HSE06, as a correction to r²SCAN predicts that the (11-1) surface of HfZrO4 (P-1) (against: InP) has an E_vac − E_VBM (HSE06) of 7.89 eV and an E_vac − EC (HSE06) of 2.52 eV.
r2SCAN gives HfZr2N3 (P-3m1, #164) a heat of formation of -1.92 eV atom⁻¹.
r2SCAN predicts that CoSc9Ga2Ta3Nb9O48 (P1) has a formation energy of a surface O vacancy of 3.92 eV.
r²SCAN+U ΔSCF, scaled to measurement gives CaGd2Mg2Si3O12 (I41/acd, #142) an estimated lowest 4f→5d absorption energy of Ce³⁺ of 2.39 eV.
r2SCAN predicts that CsMg4As3 (P4/mmm, #123) has a G of 20 GPa and an elastic modulus (E) of 49 GPa.
r2SCAN predicts that LiGaAlSbO6 (Pna21, #33) has a total magnetic moment per atom of 0.00 Bohr magnetons per atom.
r2SCAN predicts that HfTiNb2C4 (P2/m, #10) has a calculated band gap Eg of 0.00 eV.
HSE06 gives rutile tin(IV) oxide a heat of formation of -1.69 eV atom⁻¹. As measured, it has a formation enthalpy of -138.8 kcal/mol (rutile).